Computed values

cubic cesium selenide (Fm-3m), in the unit cell of Cs2S
functional: rSCAN
calculated minimum direct energy gap: 2.772 eV

TiMoCu6 (P4/mmm)
functional: HSE06
remark: doubtful: it includes the strain energy of another functional's geometry
E_form: 0.28 eV per atom

rhombohedral Al2Bi3In3P2 (R3m), in the unit cell of In3Al2P2Sb3
functional: r²SCAN
density of electronic states g(E) within roughly 0.2 eV on either side of the Fermi level: 0.062 states/eV per atom

monoclinic magnesium cadmium sulfide Mg5CdS6 (C2/m)
functional: r²SCAN0
calculated energy band gap: 4.17 eV

KB2BiO6 (R-3)
functional: DD-r²SCANH
calculated energy band gap: 4.47 eV

rhombohedral Al7As5Sb2 (R3m), under 6 GPa pressure
functional: HISS
calculated energy band gap: 1.05 eV

PdFeOTe (P4/nmm), -1% uniaxial strain along [110]
functional: MACE-MPA-0 (machine-learned potential)
remark: doubtful: this method may have relaxed the cell to another structure than the given one; without LO-TO splitting
highest-frequency Γ mode without LO–TO splitting: 485 1/cm

NaLuSe2 (R-3m)
functional: MACE-MPA-0 (machine-learned potential)
mean atomic volume: 25.0 Å³/atom

tetragonal zirconium indium selenide ZrInSe (P4/nmm)
functional: HSE06
mean atomic volume: 21.6 Å³/atom

tetragonal Ir-Cu-Al compound Ir5CuAl4 (P4/mmm)
functional: PBEsol
mean atomic volume: 13.2 Å³/atom

Au5Cu (P-62m), on the lattice of Au5Ag
functional: PBEsol
bulk resistivity at room temperature: 5.0 micro-ohm cm

hexagonal vanadium monoselenide (P63/mmc), uniaxial ε_[0001] = +2%, ε_⊥ = 0
functional: r²SCAN
remark: not the ground state
net magnetic moment μ: 1.50 Bohr magnetons per atom

orthorhombic AsBGaSb (I212121)
functional: revTPSS
remark: doubtful: it includes the strain energy of another functional's geometry
E_form: 0.11 eV per atom

trigonal HfMoS3Te (P3m1)
functional: rVV10
lowest zone-center optical phonon frequency (negative if imaginary): 21.83 1/cm

tetragonal Zr-Ti-Ru compound ZrTiRu (I4mm)
functional: PBEsol
mean atomic volume: 16.6 Å³/atom

Cs2N3I (P4/mbm)
functional: r²SCAN+D3(BJ)
calculated energy band gap: 4.62 eV